{"compound": "α-quartz SiO₂", "space_group": "P3₂21", "system": "magnesium substituting for silicon (MgSi), net spin 0 μB at charge 0 and 1 μB at charge -1", "method": "DD-r2SCAN", "remark": "it has rearranged away from the named sites; a lower electronic state was found; such values missed their lab check", "photon energy of vertical emission on electron capture at charge 0, if radiative [eV]": 0.74, "vertical optical ionization energy, hole to the valence band, initial charge state 0 [eV]": 9.85}